formula  space group  theory  result
NaNdTe2  R-3m  PBE  atomic volume 34 A^3/atom
Li₃MgZn₄  #122  r²SCAN  magnetization M 0.0 μ_B/atom